DFT results

At the r²SCAN+U level, Mg2FeTa2O8 [C2/c] shows a formation energy of -2.9 eV/atom.